Calculated properties

## K3YSc2S6 (C2/m)
r²SCAN results
mean Bader charge (K): 0.80 e
mean Bader charge (Y): 2.03 e
mean Bader charge (Sc): 1.90 e
mean Bader charge (S): -1.38 e

## ScMn2Pd8 (C2/m)
r²SCAN results
mean Bader charge (Sc): 1.67 e
mean Bader charge (Mn): 0.89 e
mean Bader charge (Pd): -0.43 e

## Cs5TaS4Br2 (Amm2)
r2SCAN+rVV10 results
mean Bader charge (Cs): 0.83 e
mean Bader charge (Ta): 2.09 e
mean Bader charge (S): -1.14 e
mean Bader charge (Br): -0.83 e

## Sr2Ag5Ga3 (P-4m2)
r²SCAN results
mean Bader charge (Sr): 1.41 e
mean Bader charge (Ag): -0.41 e
mean Bader charge (Ga): -0.25 e

## K3Na(SO3)2 (P-3m1)
r²SCAN results
mean Bader charge (K): 0.86 e
mean Bader charge (Na): 0.90 e
mean Bader charge (S): 2.56 e
mean Bader charge (O): -1.43 e

## BaPd2Au10 (Fmmm)
r²SCAN results
mean Bader charge (Ba): 1.41 e
mean Bader charge (Pd): -0.01 e
mean Bader charge (Au): -0.14 e

## La3GaN (Cmcm)
r2SCAN+rVV10 results
mean Bader charge (La): 1.15 e
mean Bader charge (Ga): -1.64 e
mean Bader charge (N): -1.82 e

## ZrNi6Sn (P4/mmm)
r²SCAN results
mean Bader charge (Zr): 1.58 e
mean Bader charge (Ni): -0.35 e
mean Bader charge (Sn): 0.55 e

## YCo4Al (F-43m)
r²SCAN results
mean Bader charge (Y): 1.51 e
mean Bader charge (Co): -0.55 e
mean Bader charge (Al): 0.70 e

## BiMgFe2O6 (R3)
r2SCAN+U results
mean Bader charge (Bi): 2.17 e
mean Bader charge (Mg): 1.76 e
mean Bader charge (Fe): 1.90 e
mean Bader charge (O): -1.29 e

## CsPaAt6 (R-3m)
r2SCAN+rVV10 results
mean Bader charge (Cs): 0.84 e
mean Bader charge (Pa): 1.97 e
mean Bader charge (At): -0.47 e

## MoBr4 (Cmc2_1)
r2SCAN+U+rVV10 results
mean Bader charge (Mo): 1.65 e
mean Bader charge (Br): -0.41 e

## BaMgZn2Ga (Imm2)
r²SCAN results
mean Bader charge (Ba): 1.19 e
mean Bader charge (Mg): 1.34 e
mean Bader charge (Zn): -0.66 e
mean Bader charge (Ga): -1.22 e

## LaPd4Cu2Al (R-3m)
r²SCAN results
mean Bader charge (La): 1.54 e
mean Bader charge (Pd): -0.89 e
mean Bader charge (Cu): 0.06 e
mean Bader charge (Al): 1.91 e

## C4H14N16O2 (P-1)
r2SCAN+rVV10 results
mean Bader charge (C): 1.46 e
mean Bader charge (H): 0.48 e
mean Bader charge (O): -0.64 e
mean Bader charge (N): -0.71 e

## CaLaNi4In2 (Pmm2)
r²SCAN results
mean Bader charge (Ca): 1.33 e
mean Bader charge (La): 1.29 e
mean Bader charge (Ni): -0.45 e
mean Bader charge (In): -0.40 e

## Hg5TeSe4 (P3m1)
r2SCAN+rVV10 results
mean Bader charge (Hg): 0.38 e
mean Bader charge (Te): -0.16 e
mean Bader charge (Se): -0.44 e

## CaMnO3 (I4/mmm)
r2SCAN+U results
mean Bader charge (Ca): 1.62 e
mean Bader charge (Mn): 2.03 e
mean Bader charge (O): -1.21 e

## Cu5Te6 (C2/m)
r²SCAN results
mean Bader charge (Cu): 0.25 e
mean Bader charge (Te): -0.21 e

## FeNiRh4In2 (P4/mmm)
r²SCAN results
mean Bader charge (Fe): 0.73 e
mean Bader charge (Ni): 0.23 e
mean Bader charge (Rh): -0.59 e
mean Bader charge (In): 0.69 e

## BaLaScO4 (I4mm)
r²SCAN results
mean Bader charge (Ba): 1.51 e
mean Bader charge (La): 2.11 e
mean Bader charge (Sc): 2.05 e
mean Bader charge (O): -1.42 e

## Ba4HfO6 (R-3c)
r²SCAN results
mean Bader charge (Ba): 1.52 e
mean Bader charge (Hf): 2.58 e
mean Bader charge (O): -1.44 e

## Rb2NaInF6 (Fm-3m)
r²SCAN results
mean Bader charge (Rb): 0.91 e
mean Bader charge (Na): 0.90 e
mean Bader charge (In): 2.16 e
mean Bader charge (F): -0.81 e

## ZrAgAu6 (C2/m)
r²SCAN results
mean Bader charge (Zr): 1.89 e
mean Bader charge (Ag): 0.27 e
mean Bader charge (Au): -0.36 e